{"compound": "CrO2", "space_group": "Pnma, No. 62", "system": "neutral V_O center, 4c position, (x, y, z) = (0.46, 0.25, 0.3), oxygen-rich environment", "method": "r2SCAN+U", "formation energy E_f [eV]": 1.58}